Computed values

At the DD-PBE0 on HSE06 geometries level, Cd on Si's site in zinc-blende SiGe (F-43m) (an ordered alloy, charge -1, spin 1/2, about Cs symmetry) (remark: sensitive to the k-mesh) shows a sum of Cd atomic spin populations of 0.09 electrons, a sum of Ge atomic spin populations of 0.59 electrons and a sum of Si atomic spin populations of 0.31 electrons.
At the DD-PBE0 on HSE06 geometries level, the complex formed by a substitutional Cd impurity at the Ga site and a substitutional Si impurity at the Ga site in GaN (gallium(III) nitride) (defect charge +1, electron spin 1/2, point symmetry ~C1) shows a sum of Cd atomic spin populations of 0.04 electrons, a sum of Ga atomic spin populations of -0.02 electrons, a sum of N atomic spin populations of 0.98 electrons and a sum of Si atomic spin populations of 0.00 electrons.